DFT results

Within r2SCAN+rVV10, Co substituting for Ni in CaNi3Cu2 in P6/mmm (1 in 18) is found to have a near-Fermi-level density of states (DOS, window half-width ≈ 0.4 eV) of 0.797 states/eV per atom, a spin polarization near the Fermi level of -32.38 % and a largest local spin magnetic moment μ_spin of 1.873 μ_B.
A neutral vacant Ni site (Va_Ni) (6-fold site) in Ni7Ti6 in R-3m, rhombohedral (simulation box of 52 atoms) was studied in r2SCAN, where its near-Fermi-level density of states (DOS, window half-width ≈ 0.4 eV) equals 1.075 states/eV per atom.
PtPd5As in P4/mmm was studied in HSE06, where its near-Fermi-level density of states (DOS, window half-width ≈ 0.4 eV) equals 0.435 states/eV per atom.
A neutral Sc vacancy (11-fold site) in Sc2Pd3Sn2 in R3m (28-atom cell) was studied in HSE06, where its near-Fermi-level density of states (DOS, window half-width ≈ 0.4 eV) equals 0.493 states/eV per atom.
CoCrP2 in P21/m was studied in PBEsol, where its near-Fermi-level density of states (DOS, window half-width ≈ 0.4 eV) equals 0.635 states/eV per atom, its G_Hill equals 130.8 GPa, its Young's modulus E in the Hill approximation equals 327.2 GPa and its Poisson's ratio (Voigt–Reuss–Hill average) equals 0.251.
Within PBEsol, a neutral vacant La site (Va_La) (next to 1 Ni and 6 Pt) in NiPt3La4 in Pmm2, orthorhombic (simulation box of 32 atoms) is found to have a near-Fermi-level density of states (DOS, window half-width ≈ 0.4 eV) of 0.691 states/eV per atom.
A Pb-on-Ga substitution (Pb_Ga) in GaCo2Zr5 in I4/mcm, tetragonal (1-in-4 replacement) was studied in optB88-vdW, where its near-Fermi-level density of states (DOS, window half-width ≈ 0.4 eV) equals 1.221 states/eV per atom.
Within vdW-DF3-opt2, alpha-MoB2 is found to have a near-Fermi-level density of states (DOS, window half-width ≈ 0.4 eV) of 0.493 states/eV per atom.